Calculated properties

Calculations on Cs$_2$K$_3$NaI$_6$ (space group C2/m) with r²SCAN+rVV10 yield a ⟨V$_{Bader}$⟩(Cs) of 40.4 Å^3, a ⟨V$_{Bader}$⟩(K) of 23.7 Å^3, a ⟨V$_{Bader}$⟩(Na) of 11.9 Å^3 and a ⟨V$_{Bader}$⟩(I) of 63.3 Å^3.

With r²SCAN, we obtain for V$_4$SnC$_2$Sb (space group P$\bar{6}$m2) a ⟨V$_{Bader}$⟩(V) of 9.6 Å^3, a ⟨V$_{Bader}$⟩(Sn) of 23.5 Å^3, a ⟨V$_{Bader}$⟩(C) of 11.7 Å^3 and a ⟨V$_{Bader}$⟩(Sb) of 23.3 Å^3.

Calculations on MgGa$_2$GeO$_6$ (space group C2/c) with r²SCAN yield a ⟨V$_{Bader}$⟩(Mg) of 5.3 Å^3, a ⟨V$_{Bader}$⟩(Ga) of 8.0 Å^3, a ⟨V$_{Bader}$⟩(Ge) of 8.2 Å^3 and a ⟨V$_{Bader}$⟩(O) of 14.7 Å^3.

With r²SCAN+U, we obtain for GdNi$_2$O$_4$ (space group Fd$\bar{3}$m) a ⟨V$_{Bader}$⟩(Gd) of 16.7 Å^3, a ⟨V$_{Bader}$⟩(Ni) of 8.6 Å^3 and a ⟨V$_{Bader}$⟩(O) of 12.3 Å^3.